Relaxed structures from a DFT study of these cases:
- a Si vacancy with added 2 H near the interface of amorphous SiO2 on amorphous InGaZnO4
- a Si vacancy near the interface of amorphous SiO2 on amorphous InGaZnO4

They can include metastable forms and reference structures, such as a clean host or a free molecule. Learned potentials proposed many of the starting structures, and made any amorphous part.

A periodic cell (Ga20H2In20O150Si34Zn20, charge +1, net moment 1 μB), relaxed in r2SCAN:
246
Lattice="11 0 0 0 11 0 0 0 26.3236" pbc="T T T"
O 4.756 10.312 0.048
Si 9.316 10.108 0.082
O 7.624 9.997 0.154
O 9.765 0.579 0.416
O 6.724 1.919 0.392
O 1.56 7.501 0.496
Zn 8.843 2.172 0.611
O 4.644 3.78 0.561
Zn 0.475 5.807 0.552
Ga 6.282 0.184 0.717
O 2.179 2.532 0.722
O 2.103 10.45 0.811
In 5.411 5.825 0.919
O 9.576 6.052 0.982
O 6.665 7.486 1.127
O 10.01 9.065 1.145
In 8.654 7.589 1.896
Ga 0.922 8.759 1.874
Zn 3.017 3.908 1.974
In 1.919 1.039 2.191
O 9.056 3.298 2.155
O 1.091 4.774 2.169
O 6.063 10.818 2.482
O 4.312 5.441 2.675
Zn 4.636 9.411 2.678
Ga 10.707 3.659 2.831
O 2.719 8.487 2.807
O 6 2.885 3.147
O 10.96 7.533 3.08
O 0.73 10.267 3.156
O 0.459 2.055 3.288
O 3.527 10.965 3.332
O 3.15 2.568 3.449
Zn 7.866 2.564 3.451
Zn 3.677 7.029 3.724
O 8.158 8.566 3.657
Ga 5.577 4.554 3.775
Zn 0.822 5.964 3.849
Zn 7.458 10.334 3.807
O 7.033 5.677 3.9
In 5.061 1.243 4.015
Ga 2.268 9.858 4.124
O 8.561 0.899 4.173
O 5.136 8.265 4.246
O 10.395 4.593 4.465
In 10.641 0.649 4.609
Zn 6.853 7.451 4.846
In 9.964 8.24 4.788
O 2.42 6.178 4.93
Ga 2.558 2.217 5.169
O 6.247 10.93 5.27
O 1.718 0.582 5.413
In 8.429 4.972 5.359
O 7.329 3.188 5.543
O 4.801 4.604 5.451
O 2.616 9.056 5.698
O 10.159 9.99 5.789
O 4.242 1.875 5.932
O 8.624 6.978 5.864
Zn 5.087 9.39 5.924
O 0.213 7.116 6.119
O 10.146 1.93 6.24
Ga 3.174 4.993 6.234
In 7.957 1.231 6.301
O 1.9 3.586 6.283
Zn 10.901 3.724 6.254
Ga 1.944 7.546 6.494
Ga 5.694 3.528 6.726
O 6.22 7.997 6.901
O 9.494 4.796 7.286
In 2.054 10.537 7.262
O 3.147 6.425 7.405
Ga 9.974 6.688 7.468
O 4.254 10.181 7.525
O 6.201 1.868 7.555
Ga 4.579 1.001 7.692
O 6.617 4.918 7.68
Zn 9.904 9.962 7.711
O 7.919 10.671 7.848
O 4.081 3.953 7.93
Zn 5.388 6.544 8.021
Ga 7.452 8.825 7.994
Zn 10.502 1.748 8.231
O 1.65 8.643 8.182
O 2.813 1.308 8.336
O 9.191 8.197 8.275
O 0.338 0.022 8.421
O 8.62 2.196 8.389
Ga 2.484 3.123 8.476
Ga 8.012 3.979 8.576
O 0.649 3.297 8.785
O 0.347 6.222 8.762
Ga 7.092 1.196 9.248
In 2.264 6.984 9.384
O 4.41 7.571 9.424
O 5.172 0.652 9.622
Ga 10.785 4.72 9.618
O 6.797 8.88 9.732
In 4.755 9.586 9.665
O 6.804 3.096 9.873
Zn 5.068 3.979 9.892
O 8.943 4.924 9.911
Zn 0.889 9.616 9.885
O 3.248 3.136 10.296
O 6.108 5.718 10.609
O 2.83 10.119 10.664
O 10.235 10.179 10.746
In 3.109 1.145 10.798
O 3.243 5.784 10.78
O 7.724 0.506 10.914
In 8.326 9.405 11.016
O 1.309 8.04 11.1
Ga 7.862 5.744 11.201
Ga 4.737 6.777 11.215
O 0.513 4.924 11.322
O 9.719 2.453 11.361
Ga 10.443 0.783 11.626
Zn 2.392 4.274 11.6
O 8.781 7.28 11.689
O 1.184 1.412 11.828
In 7.693 2.509 11.765
O 4.704 8.572 11.937
O 5.588 2.634 12.179
In 0.257 6.806 12.383
Zn 10.567 3.736 12.54
O 7.692 4.547 12.635
In 2.604 8.976 12.593
O 3.557 1.158 12.961
O 4.664 5.956 13.191
O 7.388 9.198 13.277
Ga 5.556 9.456 13.329
O 9.829 10.924 13.282
O 5.915 0.281 13.423
Si 5.039 1.666 13.396
O 2.551 4.31 13.493
O 2.199 6.995 13.476
In 5.873 4.302 13.601
O 10.241 5.435 13.62
Zn 8.556 7.703 13.605
O 10.438 8.318 13.661
Zn 7.872 0.083 13.823
O 1.311 10.233 13.789
In 1.683 1.528 13.894
Si 3.157 5.747 13.929
O 8.181 1.975 13.975
O 10.822 2.607 14.095
Si 10.761 9.838 14.091
O 4.075 9.251 14.445
O 5.197 2.657 14.657
Si 9.421 2.465 14.91
Si 9.68 5.351 15.12
O 8.453 6.495 15.138
O 8.995 3.94 15.464
O 3.527 5.769 15.517
O 10.274 9.977 15.645
O 2.145 1.863 15.811
H 7.774 6.635 15.846
Si 4.083 9.681 16.03
O 9.718 1.508 16.179
O 10.838 5.687 16.171
O 5.366 10.654 16.168
O 7.859 10.765 16.433
O 2.752 10.414 16.541
Si 9.471 10.98 16.626
O 4.397 3.771 17.011
Si 3.561 5.14 17.004
O 6.733 7.238 16.998
O 4.361 8.411 16.968
Si 2.452 0.944 17.07
Si 6.472 0.217 17.191
O 6.278 1.812 17.339
O 2.038 4.96 17.534
Si 0.504 5.48 17.622
H 7.454 7.436 17.608
Si 5.301 7.447 17.834
O 3.748 1.428 17.935
Si 4.922 2.538 17.9
O 7.584 4.485 18.02
O 4.446 6.099 17.986
O 1.222 0.918 18.113
O 9.904 10.707 18.145
O 0.481 6.963 18.277
O 10.594 4.469 18.494
O 6.404 10.542 18.657
O 7.494 5.331 18.876
Si 10.915 0.662 19.002
O 5.827 8.07 19.242
O 10.063 2.008 19.274
O 5.31 3.071 19.381
O 2.554 8.024 19.568
Si 1.093 7.332 19.717
Si 10.355 3.505 19.777
Si 5.841 9.602 19.848
O 4.29 9.89 20.211
O 3.117 4.039 20.396
O 0.327 10.982 20.392
O 1.253 5.967 20.549
O 0.126 8.365 20.493
O 0.681 3.432 20.685
Si 4.691 3.834 20.653
O 9.134 4.055 20.701
O 5.295 5.328 20.847
Si 3.306 8.76 20.813
Si 1.76 4.54 21.09
O 6.673 9.796 21.202
Si 0.605 9.693 21.31
O 4.072 7.621 21.678
O 2.175 9.515 21.68
O 4.94 2.983 21.999
Si 5.04 6.379 22.054
Si 8.823 3.944 22.289
O 6.499 6.951 22.393
O 7.519 3.032 22.528
O 1.934 4.708 22.676
O 10.819 9.839 22.687
Si 6.734 10.361 22.749
O 8.909 8.04 22.82
O 6.054 0.825 22.859
Si 6.088 2.424 22.991
O 10.158 3.398 23.01
O 8.555 5.406 22.992
O 8.32 10.601 23.029
Si 7.87 6.877 23.209
O 4.386 5.551 23.308
Si 9.425 9.485 23.382
O 6.09 9.345 23.801
Si 2.931 5.064 23.885
O 5.75 2.887 24.507
Si 10.574 3.437 24.583
O 2.376 6.365 24.691
O 0.746 2.354 24.825
O 2.975 3.707 24.779
O 7.593 6.926 24.813
O 9.684 9.455 24.965
O 2.997 0.935 25.123
O 2.834 9.104 25.062
O 10.915 4.935 25.153
O 9.137 3.18 25.33
Si 2.256 2.381 25.43
In 8.714 5.275 25.644
In 6.198 8.468 25.625
Si 2.762 7.59 25.688
Si 3.155 10.487 25.892
Si 5.941 3.231 26.08
O 4.316 7.295 26.163
O 6.873 4.57 26.286

A periodic cell (Ga20H2In20O150Si34Zn20, charge +2), relaxed in r2SCAN:
246
Lattice="11 0 0 0 11 0 0 0 26.3236" pbc="T T T"
Si 9.321 10.12 0.084
O 4.749 10.307 0.072
O 7.628 9.997 0.165
O 9.766 0.585 0.448
O 6.724 1.922 0.409
Zn 0.47 5.814 0.546
O 1.565 7.502 0.502
Zn 8.842 2.182 0.603
O 4.648 3.784 0.57
Ga 6.284 0.184 0.719
O 2.18 2.534 0.73
O 2.093 10.441 0.821
In 5.413 5.829 0.908
O 9.569 6.059 0.981
O 6.653 7.5 1.132
O 10.019 9.07 1.142
In 8.645 7.606 1.872
Ga 0.927 8.775 1.858
Zn 3.027 3.908 1.965
In 1.916 1.042 2.191
O 9.071 3.296 2.161
O 1.095 4.779 2.171
O 6.062 10.826 2.49
O 4.322 5.45 2.678
Zn 4.633 9.42 2.665
Ga 10.718 3.663 2.834
O 2.734 8.495 2.808
O 10.979 7.548 3.083
O 6.007 2.888 3.166
O 0.733 10.275 3.166
O 0.48 2.069 3.315
O 3.523 10.974 3.341
Zn 7.871 2.562 3.437
O 3.163 2.58 3.458
O 8.164 8.573 3.649
Zn 3.686 7.035 3.72
Ga 5.576 4.559 3.778
Zn 0.835 5.974 3.83
Zn 7.46 10.34 3.805
O 7.034 5.679 3.908
In 5.059 1.247 4.016
Ga 2.272 9.854 4.122
O 8.563 0.906 4.182
O 5.141 8.277 4.253
O 10.402 4.602 4.471
In 10.646 0.652 4.613
Zn 6.858 7.459 4.833
In 9.968 8.246 4.777
O 2.423 6.189 4.932
Ga 2.557 2.222 5.168
O 6.251 10.94 5.276
O 1.718 0.592 5.43
In 8.436 4.978 5.351
O 4.805 4.615 5.46
O 7.333 3.202 5.562
O 2.604 9.063 5.706
O 10.151 9.993 5.789
O 4.241 1.884 5.939
O 8.624 6.985 5.857
Zn 5.094 9.397 5.925
O 0.209 7.128 6.124
O 10.152 1.936 6.244
Ga 3.175 5.002 6.23
In 7.958 1.242 6.299
O 1.906 3.59 6.298
Zn 10.902 3.731 6.25
Ga 1.941 7.547 6.493
Ga 5.698 3.535 6.729
O 6.22 8.005 6.914
O 9.492 4.805 7.288
In 2.05 10.541 7.266
O 3.129 6.422 7.414
Ga 9.968 6.697 7.465
O 4.251 10.188 7.522
O 6.201 1.872 7.56
Ga 4.576 1.009 7.69
O 6.613 4.922 7.697
Zn 9.904 9.967 7.71
O 7.919 10.681 7.845
O 4.088 3.955 7.941
Zn 5.404 6.546 8.034
Ga 7.453 8.838 7.997
Zn 10.506 1.757 8.231
O 1.647 8.653 8.194
O 2.808 1.313 8.346
O 9.187 8.205 8.271
O 0.335 0.027 8.429
O 8.624 2.2 8.383
Ga 2.481 3.132 8.466
Ga 8.018 3.981 8.576
O 0.648 3.31 8.791
O 0.34 6.236 8.767
Ga 7.096 1.198 9.24
In 2.255 6.997 9.386
O 4.407 7.575 9.42
O 5.162 0.656 9.621
Ga 10.784 4.735 9.623
O 6.789 8.897 9.729
In 4.751 9.591 9.656
O 6.817 3.09 9.877
Zn 5.077 3.953 9.885
O 8.941 4.931 9.915
Zn 0.869 9.612 9.894
O 3.243 3.146 10.295
O 6.082 5.704 10.594
O 2.831 10.121 10.662
O 10.211 10.173 10.744
In 3.093 1.15 10.783
O 3.213 5.82 10.807
O 7.716 0.503 10.898
In 8.3 9.412 11.042
O 1.308 8.048 11.12
Ga 7.837 5.739 11.191
Ga 4.731 6.783 11.208
O 0.515 4.926 11.327
O 9.708 2.447 11.359
Ga 10.421 0.773 11.633
Zn 2.4 4.277 11.604
O 8.685 7.303 11.678
O 1.171 1.384 11.818
In 7.685 2.486 11.778
O 4.713 8.578 11.927
O 5.577 2.638 12.164
In 0.327 6.786 12.434
Zn 10.556 3.736 12.531
O 7.676 4.545 12.626
In 2.617 8.995 12.592
O 3.549 1.16 12.943
O 4.689 5.969 13.191
O 7.386 9.211 13.294
Ga 5.559 9.471 13.319
O 9.805 10.909 13.284
O 5.917 0.295 13.41
Si 5.028 1.67 13.383
O 2.567 4.337 13.491
O 2.233 7.019 13.5
In 5.864 4.298 13.585
O 10.223 5.441 13.609
Zn 8.544 7.69 13.595
O 10.427 8.303 13.638
O 1.297 10.218 13.777
Zn 7.854 0.076 13.946
In 1.669 1.493 13.888
Si 3.186 5.761 13.941
O 8.186 1.975 13.968
O 10.829 2.607 14.076
Si 10.746 9.822 14.081
O 4.068 9.273 14.417
O 5.192 2.668 14.641
Si 9.43 2.466 14.899
Si 9.664 5.358 15.116
O 8.42 6.484 15.119
O 9 3.937 15.452
O 3.564 5.764 15.521
O 10.268 9.959 15.637
O 2.164 1.804 15.794
H 7.767 6.65 15.853
Si 4.103 9.667 16.017
O 5.368 10.667 16.135
O 9.741 1.5 16.156
O 10.816 5.71 16.165
O 7.857 10.791 16.368
O 2.772 10.365 16.569
Si 9.475 10.976 16.613
O 4.458 8.376 16.895
O 4.391 3.765 17.023
Si 3.555 5.134 17.013
Si 2.456 0.904 17.073
O 6.769 7.119 17.054
Si 6.472 0.217 17.171
O 6.27 1.809 17.335
O 2.019 4.952 17.499
Si 0.494 5.49 17.614
H 7.457 7.111 17.732
Si 5.322 7.413 17.838
O 3.744 1.413 17.936
Si 4.914 2.528 17.91
O 7.614 4.401 18.045
O 4.41 6.103 18.009
O 1.21 0.883 18.095
O 9.875 10.714 18.138
O 0.492 6.97 18.268
O 10.58 4.483 18.487
O 6.425 10.516 18.622
O 7.441 5.215 18.922
Si 10.902 0.659 18.995
O 5.828 8.059 19.24
O 10.067 2.018 19.254
O 5.307 3.058 19.39
O 2.562 8.036 19.554
Si 1.105 7.337 19.71
Si 10.353 3.513 19.77
Si 5.854 9.598 19.831
O 4.303 9.897 20.185
O 3.116 4.028 20.394
O 0.304 10.982 20.387
O 1.271 5.971 20.538
O 0.136 8.364 20.491
O 0.678 3.439 20.676
Si 4.689 3.832 20.657
O 9.136 4.06 20.703
O 5.286 5.331 20.843
Si 3.314 8.774 20.797
Si 1.763 4.541 21.086
O 6.679 9.803 21.189
Si 0.608 9.697 21.303
O 4.077 7.636 21.669
O 2.184 9.538 21.659
O 4.942 2.993 22.01
Si 5.036 6.388 22.047
Si 8.826 3.95 22.291
O 6.5 6.951 22.389
O 7.523 3.039 22.534
O 1.932 4.706 22.674
O 10.831 9.834 22.687
Si 6.741 10.367 22.737
O 8.912 8.043 22.831
O 6.059 0.829 22.855
Si 6.092 2.427 22.994
O 10.163 3.404 23.01
O 8.557 5.409 23.005
O 8.327 10.606 23.016
Si 7.867 6.882 23.209
O 4.381 5.564 23.305
Si 9.432 9.492 23.378
O 6.097 9.354 23.796
Si 2.93 5.065 23.881
O 5.756 2.883 24.516
Si 10.575 3.439 24.582
O 2.371 6.36 24.697
O 0.745 2.356 24.835
O 2.977 3.709 24.783
O 7.584 6.93 24.816
O 9.687 9.48 24.964
O 2.996 0.934 25.14
O 2.833 9.104 25.068
O 10.913 4.936 25.159
O 9.135 3.183 25.327
Si 2.256 2.384 25.432
In 8.714 5.28 25.632
In 6.196 8.473 25.614
Si 2.761 7.587 25.687
Si 3.15 10.484 25.901
Si 5.945 3.233 26.084
O 4.317 7.297 26.161
O 6.879 4.57 26.297

A periodic cell (Ga20H2In20O150Si34Zn20, charge +4, net moment 2 μB), relaxed in r2SCAN:
246
Lattice="11 0 0 0 11 0 0 0 26.3236" pbc="T T T"
Si 9.352 10.1 0.03
O 4.786 10.32 0.001
O 7.655 10.008 0.111
O 9.838 0.556 0.383
O 6.77 1.931 0.46
Zn 8.901 2.138 0.498
Zn 0.467 5.832 0.5
O 1.551 7.53 0.489
O 4.655 3.758 0.577
Ga 6.308 0.181 0.697
O 2.139 2.552 0.692
O 2.141 10.461 0.802
In 5.409 5.828 0.874
O 9.565 6.063 0.944
O 6.637 7.505 1.113
O 10.017 9.053 1.105
In 8.627 7.604 1.839
Ga 0.897 8.774 1.849
Zn 3.024 3.918 1.921
O 9.123 3.291 2.034
In 1.902 1.054 2.147
O 1.103 4.805 2.135
O 6.027 10.838 2.462
O 4.305 5.473 2.648
Zn 4.587 9.447 2.649
Ga 10.73 3.682 2.774
O 2.68 8.511 2.812
O 10.937 7.559 3.065
O 0.691 10.298 3.132
Zn 7.854 2.555 3.21
O 6.011 2.931 3.183
O 0.514 2.114 3.341
O 3.49 10.986 3.342
O 3.173 2.58 3.392
O 8.132 8.602 3.605
Zn 3.659 7.047 3.685
Ga 5.555 4.603 3.767
O 7.018 5.725 3.846
Zn 0.821 5.992 3.776
Zn 7.438 10.376 3.77
In 5.016 1.292 3.983
O 8.518 0.978 4.099
Ga 2.225 9.885 4.114
O 5.099 8.312 4.232
O 10.343 4.641 4.386
In 10.586 0.675 4.561
In 9.926 8.28 4.739
Zn 6.827 7.503 4.766
O 2.38 6.226 4.92
Ga 2.45 2.231 5.067
O 6.24 0.008 5.249
In 8.406 5.005 5.273
O 1.639 0.588 5.41
O 4.788 4.705 5.444
O 7.272 3.291 5.652
O 2.585 9.109 5.707
O 9.976 10.049 5.736
O 8.599 7.002 5.838
O 4.127 1.881 5.883
Zn 5.068 9.469 5.877
O 1.774 3.618 6.114
Zn 10.826 3.733 6.136
O 0.179 7.241 6.127
In 7.891 1.299 6.23
O 10.086 1.942 6.213
Ga 3.099 4.959 6.199
Ga 1.943 7.557 6.418
Ga 5.651 3.627 6.75
O 6.183 8.066 6.852
O 9.477 4.833 7.254
In 1.992 10.581 7.253
O 3.127 6.455 7.371
Ga 9.917 6.742 7.407
O 4.229 10.265 7.495
Ga 4.483 1.098 7.61
O 6.109 1.932 7.563
Zn 9.823 10.014 7.65
O 3.911 3.984 7.758
O 6.523 4.988 7.771
Zn 5.252 6.576 7.78
O 7.809 10.71 7.853
Ga 7.391 8.845 7.992
Zn 10.469 1.793 8.2
O 1.673 8.706 8.222
O 8.572 2.225 8.326
O 9.136 8.24 8.272
O 0.256 0.035 8.422
O 2.761 1.331 8.414
Ga 2.494 3.154 8.541
Ga 7.983 4.008 8.488
O 0.339 6.29 8.72
O 0.668 3.311 8.846
Ga 7.056 1.193 9.153
In 2.255 7.014 9.345
O 4.411 7.666 9.285
Ga 10.788 4.784 9.532
In 4.712 9.692 9.563
O 5.109 0.729 9.673
O 8.953 4.931 9.837
O 6.74 8.848 9.755
Zn 0.855 9.576 9.85
O 6.861 3.098 9.897
O 3.326 3.209 10.357
Zn 5.205 3.861 10.452
O 2.833 10.142 10.728
O 7.652 0.454 10.816
In 3.137 1.173 10.827
O 3.322 5.951 10.839
O 6.128 5.698 10.875
Ga 4.849 6.963 10.949
O 10.289 10.089 10.867
In 8.312 9.434 10.983
Ga 7.929 5.83 11.06
O 1.29 7.987 11.112
O 9.784 2.236 11.221
O 0.493 4.968 11.304
Zn 2.433 4.456 11.546
O 8.814 7.322 11.644
Ga 10.576 0.657 11.745
In 7.793 2.385 11.673
O 1.222 1.58 11.958
O 4.712 8.528 11.99
Zn 10.901 3.404 12.204
O 5.805 2.901 12.332
In 0.133 6.849 12.399
O 8 4.532 12.509
In 2.599 8.871 12.581
O 3.666 1.438 12.971
H 8.842 4.849 12.978
O 7.377 9.28 13.206
Ga 5.555 9.584 13.282
O 5.95 0.407 13.435
Si 5.161 1.853 13.439
O 9.857 10.962 13.387
O 2.526 4.184 13.475
O 2.174 6.844 13.49
Zn 8.425 7.694 13.605
O 9.984 5.58 13.658
O 4.695 5.75 13.685
O 10.3 8.307 13.737
O 1.313 10.075 13.703
O 8.215 2.039 13.877
Zn 7.895 0.09 13.964
In 1.892 2.049 13.953
O 10.842 2.834 14.044
In 6.521 4.278 14.123
Si 3.016 5.602 14.102
H 5.039 6.55 14.114
Si 10.787 9.806 14.133
O 4.107 9.27 14.421
O 7.299 6.288 14.591
Si 9.453 2.535 14.82
O 5.361 2.732 14.782
Si 9.6 5.412 15.211
O 8.83 3.975 15.363
O 8.372 6.495 15.616
O 3.112 5.638 15.703
O 10.374 10.015 15.704
O 2.183 2.136 15.909
Si 4.018 9.73 15.997
O 9.78 1.577 16.07
O 10.859 5.603 16.16
O 5.405 10.52 16.237
O 7.896 10.866 16.298
O 2.75 10.624 16.391
Si 9.52 0.06 16.585
O 3.993 8.418 16.949
Si 2.455 1.087 17.079
O 4.453 3.839 17.139
Si 6.522 0.198 17.176
Si 3.339 4.989 17.162
O 6.274 1.786 17.348
Si 0.468 5.415 17.646
O 1.854 4.57 17.675
O 3.756 1.47 17.982
Si 4.965 2.544 17.979
O 1.208 0.97 18.087
O 0.836 6.934 18.13
O 9.842 10.875 18.137
O 3.944 6.135 18.157
Si 4.189 7.69 18.355
O 10.344 4.721 18.556
O 6.559 10.514 18.637
Si 10.889 0.797 18.988
O 8.542 8.052 19.026
O 5.524 8.148 19.139
O 10.088 2.171 19.238
O 2.89 8.161 19.441
O 5.383 3.055 19.452
O 8.555 7.015 19.64
Si 1.339 7.366 19.584
Si 10.221 3.671 19.796
Si 5.92 9.626 19.818
O 0.384 8.455 20.243
O 4.422 10.088 20.306
O 0.28 0.081 20.371
O 3.091 3.837 20.411
O 1.667 6.108 20.486
O 0.575 3.724 20.644
Si 4.679 3.803 20.699
O 8.976 4.095 20.733
O 5.11 5.37 20.833
Si 3.471 8.957 20.928
Si 1.832 4.591 21.065
O 6.782 9.678 21.157
Si 0.631 9.759 21.204
O 2.209 9.638 21.591
O 4.116 7.728 21.723
O 4.968 3.019 22.067
Si 5.024 6.402 22.078
Si 8.786 3.932 22.336
O 6.52 6.896 22.334
O 7.531 2.978 22.618
O 1.963 4.768 22.647
O 10.834 9.714 22.566
O 6.07 0.77 22.745
Si 6.785 10.317 22.697
O 8.915 7.994 22.801
Si 6.095 2.357 23.02
O 10.18 3.413 22.956
O 8.364 10.574 22.986
O 8.525 5.374 23.088
Si 7.852 6.865 23.221
Si 9.453 9.439 23.336
O 4.384 5.619 23.351
O 6.117 9.309 23.74
Si 2.921 5.102 23.896
Si 10.593 3.445 24.532
O 5.733 2.73 24.555
O 2.342 6.395 24.689
O 0.761 2.357 24.763
O 2.976 3.738 24.773
O 7.557 6.952 24.815
O 9.742 9.456 24.912
O 2.838 9.127 25.038
O 3.014 0.956 25.107
O 10.926 4.934 25.125
O 9.144 3.18 25.256
Si 2.256 2.397 25.4
In 8.71 5.266 25.607
In 6.177 8.487 25.602
Si 2.75 7.618 25.68
Si 3.174 10.507 25.867
Si 5.95 3.2 26.092
O 6.854 4.565 26.222
O 4.301 7.31 26.151

A periodic cell (Ga20H2In20O150Si34Zn20, charge +4, net moment 2 μB), relaxed in r2SCAN:
246
Lattice="11 0 0 0 11 0 0 0 26.3236" pbc="T T T"
Si 9.359 10.105 0.049
O 4.792 10.308 0.014
O 7.663 9.999 0.127
O 9.832 0.564 0.402
O 6.774 1.92 0.434
Zn 8.9 2.152 0.507
Zn 0.478 5.822 0.516
O 1.566 7.515 0.482
O 4.673 3.754 0.567
Ga 6.315 0.175 0.703
O 2.169 2.541 0.706
O 2.143 10.453 0.805
In 5.417 5.817 0.883
O 9.576 6.056 0.951
O 6.644 7.497 1.115
O 10.03 9.055 1.117
In 8.637 7.603 1.833
Ga 0.915 8.763 1.847
Zn 3.023 3.908 1.941
O 9.102 3.292 2.059
O 1.099 4.786 2.144
In 1.909 1.042 2.164
O 6.043 10.823 2.467
O 4.303 5.449 2.65
Zn 4.611 9.425 2.657
Ga 10.725 3.661 2.782
O 2.708 8.495 2.801
O 10.96 7.541 3.059
O 0.713 10.279 3.137
Zn 7.86 2.52 3.248
O 6.009 2.892 3.181
O 0.489 2.08 3.311
O 3.505 10.976 3.342
O 3.159 2.585 3.44
O 8.139 8.573 3.609
Zn 3.664 7.029 3.695
Ga 5.542 4.562 3.765
Zn 0.82 5.972 3.795
Zn 7.443 10.342 3.78
O 7.002 5.68 3.863
In 5.033 1.256 4.003
O 8.53 0.937 4.125
Ga 2.245 9.859 4.107
O 5.111 8.282 4.242
O 10.376 4.592 4.421
In 10.609 0.657 4.573
In 9.938 8.25 4.734
Zn 6.831 7.464 4.785
O 2.39 6.197 4.924
Ga 2.508 2.222 5.134
In 8.415 4.964 5.265
O 6.239 10.956 5.257
O 1.669 0.593 5.418
O 4.764 4.631 5.445
O 7.281 3.237 5.642
O 2.579 9.08 5.697
O 10.057 10.008 5.74
O 8.597 6.97 5.817
O 4.191 1.893 5.922
Zn 5.063 9.418 5.904
O 0.179 7.164 6.098
In 7.905 1.249 6.25
O 10.105 1.915 6.231
Zn 10.849 3.704 6.188
Ga 3.126 4.991 6.214
O 1.848 3.586 6.28
Ga 1.922 7.55 6.451
Ga 5.649 3.543 6.714
O 6.178 8.019 6.887
O 9.448 4.798 7.241
In 1.986 10.547 7.252
O 3.135 6.441 7.388
Ga 9.911 6.704 7.395
O 4.219 10.196 7.519
O 6.126 1.86 7.561
Zn 9.838 9.959 7.648
Ga 4.494 1.022 7.662
O 6.489 4.933 7.765
O 7.85 10.682 7.843
O 4.005 3.952 7.916
Zn 5.261 6.597 7.928
Ga 7.395 8.834 7.992
Zn 10.448 1.739 8.226
O 1.617 8.665 8.18
O 2.735 1.3 8.332
O 9.134 8.197 8.254
O 8.569 2.195 8.357
O 0.249 10.993 8.44
Ga 2.422 3.11 8.453
Ga 7.971 3.975 8.475
O 0.315 6.242 8.698
O 0.602 3.28 8.836
Ga 7.033 1.192 9.174
In 2.21 7.015 9.352
O 4.36 7.616 9.423
Ga 10.75 4.759 9.543
In 4.692 9.623 9.643
O 5.065 0.68 9.661
O 6.75 8.872 9.741
O 6.771 3.105 9.844
Zn 5.053 4.012 9.784
O 8.911 4.904 9.832
Zn 0.823 9.61 9.877
O 3.221 3.151 10.286
O 6.059 5.737 10.667
O 3.207 5.835 10.745
O 2.739 10.165 10.72
O 7.598 0.494 10.847
In 3.12 1.175 10.849
O 10.251 10.138 10.923
Ga 7.838 5.87 10.962
In 8.276 9.478 10.991
O 1.218 7.997 11.084
Ga 4.691 6.828 11.192
O 0.415 4.97 11.315
O 9.705 2.265 11.352
Zn 2.36 4.351 11.507
O 8.771 7.31 11.612
In 7.694 2.468 11.654
Ga 10.548 0.691 11.829
O 1.188 1.606 12.017
O 4.638 8.602 11.957
O 5.746 2.836 12.301
Zn 10.814 3.467 12.293
In 0.052 6.844 12.371
O 7.803 4.614 12.47
In 2.528 8.895 12.572
O 3.643 1.391 12.997
H 8.612 4.876 12.998
O 7.318 9.308 13.148
O 4.559 5.91 13.183
Ga 5.494 9.589 13.299
O 2.448 4.247 13.445
Si 5.132 1.863 13.465
O 2.069 6.896 13.455
Zn 8.281 7.678 13.541
O 9.81 10.954 13.472
O 5.923 0.42 13.552
O 9.909 5.457 13.678
O 10.171 8.246 13.742
O 1.22 9.991 13.729
In 6.027 4.541 13.765
Zn 7.854 0.133 13.915
Si 3.072 5.701 13.921
O 8.234 2.089 13.967
In 1.944 2.16 13.973
O 10.866 2.839 14.115
Si 10.705 9.729 14.165
O 4.057 9.33 14.438
O 7.312 6.3 14.579
O 5.234 2.872 14.727
Si 9.529 2.394 14.856
Si 9.627 5.484 15.238
O 3.394 5.677 15.515
O 9.067 3.895 15.666
O 8.3 6.365 15.699
O 10.316 9.886 15.75
O 2.142 2.265 15.946
Si 3.98 9.811 15.998
O 9.833 1.469 16.123
O 10.879 5.777 16.155
O 5.389 10.546 16.285
O 2.736 10.759 16.334
O 7.894 10.835 16.386
H 8.681 3.8 16.552
Si 9.517 10.954 16.646
Si 3.453 5.09 17.017
O 3.879 8.541 16.997
Si 2.459 1.192 17.079
O 4.534 3.917 17.117
Si 6.513 0.23 17.205
O 6.305 1.835 17.307
O 1.942 4.706 17.491
Si 0.537 5.484 17.607
Si 5.005 2.612 17.947
O 3.78 1.557 17.962
O 1.239 1.026 18.119
O 3.996 6.217 18.072
O 0.84 6.977 18.184
O 9.906 10.818 18.187
Si 4.181 7.765 18.349
O 10.442 4.663 18.469
O 6.53 10.618 18.698
Si 10.926 0.796 19.008
O 8.546 8.122 18.983
O 5.525 8.224 19.12
O 10.085 2.159 19.233
O 5.447 3.105 19.422
O 8.601 7.019 19.467
O 2.905 8.166 19.495
Si 1.353 7.386 19.637
Si 10.287 3.665 19.764
Si 5.913 9.68 19.847
O 0.399 8.471 20.302
O 0.339 0.106 20.4
O 3.144 3.87 20.375
O 4.418 10.115 20.365
O 1.667 6.106 20.513
O 0.644 3.693 20.602
Si 4.731 3.837 20.671
O 9.061 4.142 20.701
O 5.151 5.405 20.825
Si 3.487 8.965 20.979
Si 1.878 4.582 21.057
O 6.791 9.695 21.177
Si 0.658 9.784 21.248
O 2.226 9.635 21.655
O 4.142 7.736 21.76
O 5.011 3.04 22.034
Si 5.057 6.41 22.091
Si 8.836 3.957 22.306
O 6.548 6.913 22.349
O 7.574 3.002 22.559
O 2.005 4.729 22.64
O 10.846 9.764 22.601
O 6.097 0.798 22.749
Si 6.797 10.337 22.715
O 8.942 8.017 22.805
O 10.216 3.425 22.948
Si 6.139 2.389 22.994
O 8.374 10.592 23.011
O 8.567 5.392 23.063
Si 7.889 6.877 23.222
O 4.415 5.604 23.35
Si 9.466 9.461 23.357
O 6.122 9.333 23.758
Si 2.952 5.087 23.895
O 5.783 2.783 24.525
Si 10.612 3.445 24.532
O 2.363 6.388 24.669
O 0.779 2.358 24.776
O 2.998 3.73 24.781
O 7.591 6.954 24.816
O 9.752 9.462 24.932
O 2.851 9.118 25.041
O 3.028 0.948 25.115
O 10.941 4.933 25.13
O 9.159 3.176 25.247
Si 2.276 2.39 25.412
In 8.728 5.263 25.61
In 6.189 8.481 25.607
Si 2.764 7.605 25.673
Si 3.182 10.497 25.875
Si 5.971 3.205 26.08
O 4.316 7.295 26.143
O 6.88 4.565 26.24
